Calculations on CdWS$_{4}$ [No. 88] with DFT-r2SCAN yield an atomic volume of 27.1 A^3/atom.
With WC, we obtain for CsLaSTe [No. 160] an atomic volume of 36.2 A^3/atom.
With DFT-PBEsol, we obtain for Co$_{2}$HfGa [No. 123] (-1.5% biaxial strain in the (001) plane) an atomic volume of 13.1 A^3/atom.
With PET-OMAD-S (machine-learned potential), we obtain for Al$_{4}$AsS$_{3}$ [No. 139] an atomic volume of 16.9 A^3/atom.